DFT results

WTiC2 [P-6m2], neutral Ti interstitial, 32-atom cell by DFT-PBE → electronic density of states near the Fermi level (within about 0.4 eV) 0.375 states/eV per atom